Simulation summary

Calculations on orthorhombic LuFeO3 (Pnma, #62) with r2SCAN+U with spin-orbit coupling yield a magnetic canting angle θ of 0.64 degrees and a weak FM moment per magnetic site of 0.053 μ_B.